Calculated properties

calcium hexaboride (Pm-3m), neutral Ca vacancy (V<sub>Ca</sub>), 56-atom supercell
functional: r2SCAN meta-GGA
mean outward shift of the defect site's first shell of neighbours: -0.006 Å
largest shift of a host atom: 0.009 Å

Lu<sub>2</sub>Pd<sub>2</sub>Pb (P4/mbm), (100) face, 7.7 Å thick film
functional: r2SCAN meta-GGA
mean distance to the nearest neighbour: 2.839 Å
distance between the film's outermost nuclei: 5.878 Å
shortest distance between two atoms: 2.788 Å

WMoN<sub>2</sub> (P6<sub>3</sub>/mmc), neutral N vacancy (V<sub>N</sub>), 32-atom supercell
functional: optB88-vdW
density of states within about 0.4 eV of the Fermi level: 0.397 states/eV per atom

MgS (P63mc), (10-10) surface, 6.9 Å film
functional: DFT (PBEsol)
electron affinity: 3.22 eV

InGaSb<sub>2</sub> (P3m1), Cd-on-In substitution (Cd<sub>In</sub>), sublattice concentration 1/9
functional: r2SCAN meta-GGA
lattice constant a: 4.459 Å
lattice constant c: 7.403 Å
mean distance from the doped site to its 4 nearest neighbours: 2.775 Å
change in volume per atom: -0.636 %

Bi<sub>3</sub>Se<sub>4</sub> (R-3m), 2D sheet, 2-layer
functional: r2SCAN+rVV10
work function: 4.63 eV

lithium metasilicate (Cmc2<sub>1</sub>), (110) face, 9.3 Å thick film
functional: HSE06@PBE
ionization potential: 7.00 eV

In<sub>4</sub>GaSb<sub>5</sub> (R3m)
functional: DFT (PBE)
remark: doubtful
density of states within about 0.2 eV of the Fermi level: 0.033 states/eV per atom